Simulation summary

AgW (#221) (at 4 GPa) was studied in PBE, where its average volume per atom equals 16.3 A^3/atom.
Within PBEsol, Sn3CuZr5 (#193) is found to have a formation energy of -0.62 eV per atom.
Within PBE0@PBE, MoWO6 (#35) (optimized from Cmm2 structure 1) is found to have a computed lowest direct band-gap energy E_dir of 3.326 eV.
Within PET-OMat-S+D3(BJ) (machine-learned potential), HfSSe (#156) (applied [11-20]–[1-100] shear of +1.2%) is found to have a strain energy E_s of 0.516 meV per atom and a shearing stress of 0.603 GPa.
TaBiCa2O6 (#25) was studied in r2SCAN+rVV10, where its CBM effective mass equals 2.09 m0.
Within GFN1-xTB (tight binding), Ga3InO6 (#8) (at 3 GPa) is found to have an average volume per atom of 12.1 A^3/atom.
Mg4CaBaAs4 (#10) (biaxially strained by -1.6% in the (001) plane) was studied in HSE06@PBE, where its computed lowest direct band-gap energy E_dir equals 1.839 eV.
Within LAK, SnGe3Se4 (Pm) (+1.12% shear strain between [010] and [001]) is found to have a computed lowest direct band-gap energy E_dir of 1.213 eV.
Within LDA, MoWSTe3 (#44) is found to have a formation energy of -0.31 eV per atom.
CdZnSeTe (Pm) (+1% biaxial strain in the (001) plane) was studied in HSE06@PBE, where its computed E_gap equals 1.32 eV.
HfSi2C3 (Imm2) was studied in rSCAN (remark: doubtful: it includes the strain energy of another functional's geometry), where its formation energy equals 0.25 eV per atom.
Sc2YN3 (#71) was studied in PBEsol, where its average volume per atom equals 12.2 A^3/atom.